Formula, System, Method, Remark, Result
clean (0001) surface of β-Si3N4, "C atom (bonded to 2 C and F) of intact adsorbed hexafluorobutadiene, surface coverage 0.67 nm⁻²", HSE06 ΔSCF on r²SCAN+rVV10 geometries, "not checked against measurements; the surface is metastable, as it has a lower form; at best metastable, as a reacted form is lower; less sure, as electrons probably drifted into a level that the hole pulls down", shift in C 1s binding energy relative to the C with 2 C and F neighbours in gaseous C4F6 -0.29 eV
pristine tantalum (110) substrate, "C atom (bonded to H and 2 C, and to 2 Ta of the surface) of intact adsorbed acetylacetone (enol), surface coverage 0.81 nm⁻²", PBEsol ΔSCF on r²SCAN+rVV10 geometries, not checked against measurements, "core-level C 1s binding-energy shift (relative to C bonded to H and 2 C in gaseous Hacac, after adding the adsorbate-free surface's work function) -0.95 eV"
"SiO2 (nitrided) on SiC (4H polytype, polar planes)", C atom (bonded to 4 Si at 1.79 to 1.86 Å; 2.7 Å from the defect's centre; 1.6 Å into the 4H-SiC from the interface at the Si face (0001) of 4H-SiC) at interstitial H (charge 0; spin moment 1 μB; 1.1 Å into the amorphous SiO2 from the interface at the Si face (0001) of 4H-SiC) in a stack, r²SCAN ΔSCF on HSE06 geometries, atoms' shifts narrowly missed their lab check; one small model of the interface; the mean of any spin-split line, C 1s core-level shift relative to the same atom in the defect-free structure 0.58 eV
OH-covered 4H-SiC (0001) face (one OH per topmost silicon atom), "C atom (bonded to 3 H and Al; one of 2 alike) of intact adsorbed AlMe2(OiPr), surface coverage 1.02 nm⁻²", PBEsol ΔSCF on r²SCAN+rVV10 geometries, not checked against measurements; an idealized termination, C 1s binding energy shift relative to C bonded to 3 H and Al in gas-phase AlMe2(OiPr) -1.78 eV